Computed values

| crystal | space group | functional | remark | result |
|---|---|---|---|---|
| cesium hexabromoselenate | Fm-3m | r2SCAN | without LO-TO splitting | maximum zone-center phonon frequency (no LO-TO splitting) 211 cm^-1 |
| Y2ScCu2AgO6 | C2 | PBEsol | - | polycrystalline transverse sound velocity 2.650 km s⁻¹; θ_D from the mean sound velocity 364.3 K |